{"compound": "WAs2", "space_group": "Cmc21", "system": "-1.5% uniaxial strain along [001], other dimensions held", "method": "GGA-PBEsol", "density of states within about 0.2 eV of the Fermi energy [states/eV per atom]": 0.210, "total energy per atom referenced to zero strain [meV per atom]": 3.226, "stress along the uniaxial loading direction (positive for tension) [GPa]": -4.091}
{"compound": "L21 AlCo₂Zr", "measured": "saturation moment per atom 0.152 μB (at 4.2 or 5 K)", "method": "r²SCAN", "magnetic moment per atom [μB/atom]": 0.25}
{"compound": "Nb₂PtS₄Se₂", "space_group": "C2/m, no. 12", "method": "rVV10", "softest optical mode frequency at q = 0 (negative if unstable) [cm⁻¹]": 61.38}
{"compound": "AgP₃O₈", "space_group": "C2/m, no. 12", "method": "HSE", "formation energy per atom [eV per atom]": -1.93}
{"compound": "Fe₃Zn₂Ge", "space_group": "R-3m, no. 166", "method": "PET-OMat-S (machine-learned potential)", "remark": "without LO-TO splitting", "highest phonon wavenumber at q = 0 (without LO–TO splitting) [cm⁻¹]": 381}
{"compound": "MnNi3Co3Pt", "space_group": "P4mm", "method": "optB88-vdW", "calculated band-gap energy [eV]": 0.00}
{"compound": "ZrAg₂SSe₂", "space_group": "Cmc2₁, no. 36", "method": "rSCAN", "calculated band-gap energy [eV]": 1.10}
{"compound": "C14H30Cl2N4O8", "space_group": "P1", "system": "at 3 GPa", "method": "rVV10", "longest Cl bond length in the first coordination shell [Å]": 1.497, "volume change [%]": -10.50}
{"compound": "Ag5PdAl", "space_group": "P1", "system": "at 8 GPa", "method": "optPBE-vdW", "density of states within about 0.2 eV of the Fermi energy [states/eV per atom]": 0.298}
{"compound": "Pt₃ZrGe₄", "space_group": "Pm, no. 6", "method": "GGA-PBEsol", "formation energy per atom [eV per atom]": -0.49}
{"compound": "Y₄SiO₈", "space_group": "C2/m, no. 12", "system": "at 1.5 GPa", "method": "mBJ", "remark": "doubtful", "orientationally averaged effective hole mass (harmonic average) [mₑ]": 6.589}
{"compound": "MoCu3", "space_group": "Pmmn", "method": "optB88-vdW", "remark": "doubtful: it includes the strain energy of another functional's geometry", "formation energy per atom [eV per atom]": 0.35}
{"compound": "wolframite NbInO₄", "system": "-2% biaxial strain in the (001) plane", "method": "PET-MAD-S 1.6 (machine-learned potential)", "total energy per atom referenced to zero strain [meV per atom]": 8.466, "average in-plane stress (tensile positive) [GPa]": -5.763}
{"compound": "CuSc4MnSe8", "space_group": "R3m", "method": "HSE", "magnetic moment per atom [μB/atom]": 0.29}
{"compound": "Cu6InSn", "space_group": "P-6m2", "method": "r²SCAN", "bulk modulus B0 [GPa]": 122}
{"compound": "Sn₂Ir₂Mg", "space_group": "P-3m1, no. 164", "method": "SevenNet-l3i5 (machine-learned potential)", "remark": "without LO-TO splitting", "highest phonon wavenumber at q = 0 (without LO–TO splitting) [cm⁻¹]": 240}